Crystal; Symmetry; System; Method; Remark; Result
Ni2CuSn; Pmmn; -; HSEsol; -; calculated band gap Eg 0.00 eV
FeSeO; P21/c, monoclinic; (100) biaxial strain, ε = +1.2%; HSE; doubtful: the k-points may have missed a band edge, or a crossing of bands; calculated minimum direct energy gap 3.062 eV
Ti2MnPt2CoAl2; P-4m2, tetragonal; -; PET-OMat-S (machine-learned potential); -; ΔHf -0.75 eV per atom
TaIrCo4; F-43m, cubic; (001) biaxial strain, ε = -0.75%; r²SCAN; -; "average DOS within approximately ±0.2 eV of the Fermi level 0.928 states/eV per atom; spin polarization ratio near the Fermi energy -55.90 %; largest single-site spin moment (m_max) 1.917 μ_B"
MgCu8; I4/mmm; -; r²SCAN; -; average DOS within approximately ±0.2 eV of the Fermi level 0.289 states/eV per atom
AmI3; P63/m, hexagonal; -; GGA-PBEsol; -; "modulus of rigidity (Hill average) 10.86 GPa; E_Hill 27.69 GPa; elastic tensor component C11 26.49 GPa; elastic tensor component C12 11.12 GPa; elastic tensor component C13 20.43 GPa; elastic tensor component C33 43.33 GPa"
ordered ScAs0.5Sb0.5; R-3m, rhombohedral; (10-10) biaxial strain, ε = +0.75%; GGA-PBEsol; -; "average DOS within approximately ±0.2 eV of the Fermi level 0.203 states/eV per atom; ⟨vF⟩ 6.565 10⁵ m/s; ΔE vs. the undeformed cell 1.018 meV/atom; mean in-plane stress σ∥ (positive = tensile) 0.998 GPa"
Ti5Ru3; P4/mmm, tetragonal; -; HSE; -; "average DOS within approximately ±0.2 eV of the Fermi level 0.501 states/eV per atom; modulus of rigidity (Hill average) 107.4 GPa; E_Hill 272.9 GPa; elastic tensor component C11 410.0 GPa; elastic tensor component C12 94.18 GPa; elastic tensor component C13 110.1 GPa"
Bi2S3; Pccn, orthorhombic; (001) biaxial strain, ε = +0.8%; r²SCAN; -; "ΔE vs. the undeformed cell 0.402 meV/atom; mean in-plane stress σ∥ (positive = tensile) 0.336 GPa"
MgCd2Hg2Te5; C2/m, monoclinic; at a pressure of 8 GPa; r²SCAN; -; "unit-cell edge length a 13.72 Å; unit-cell parameter b 4.100 Å; c-axis length 10.11 Å; crystallographic density Dx 8.569 g/cc; average nearest-neighbour interatomic distance 2.881 Å; smallest first-neighbour distance of cadmium 2.910 Å"
Au5Zn4Al; P4/mmm, tetragonal; -; PET-OMAD-S (machine-learned potential); -; volume 15.4 A^3/atom
TiNiCu2; P4/nmm, tetragonal; -; HSE; -; "average DOS within approximately ±0.2 eV of the Fermi level 0.357 states/eV per atom; elastic tensor component C11 176.1 GPa; elastic tensor component C12 176.7 GPa; elastic tensor component C13 101.6 GPa; elastic tensor component C33 254.8 GPa; elastic tensor component C44 68.62 GPa"
Rh2Al2Si; P-3m1, trigonal; lattice fixed to that of Co2Al2Si; MACE-MPA-0 (machine-learned potential); -; "elastic tensor component C44 114.2 GPa; Poisson's ratio (Voigt–Reuss–Hill average) 0.370; speed of sound (longitudinal, polycrystalline) 8.088 km s⁻¹; transverse sound velocity vt of the polycrystalline aggregate 3.668 km s⁻¹; Debye temperature from elastic constants 524.0 K"
Zr2TiS3Se3; R3; +1% uniaxial strain along [11-20]; HSE06+D3; -; "unit-cell edge length a 6.304 Å; c-axis length 18.31 Å; crystallographic density Dx 4.429 g/cc; average nearest-neighbour interatomic distance 2.504 Å; smallest first-neighbour distance of sulfur 2.447 Å; longest S–neighbour distance in the first coordination sphere 2.543 Å"
TiCoCuIr; F-43m, cubic; -; PBEsol+DMFT; -; "max. long-lived d moment (PM state) 1.025 μ_B; largest instantaneous d-shell magnetic moment 1.675 μ_B; m*/m_band 2.488"
ordered Hf0.5Ti0.5O2; P4/nmm, tetragonal; lattice fixed to that of HfZrO4; GGA-PBEsol; doubtful; directionally averaged hole effective mass (harmonic mean) 0.657 m0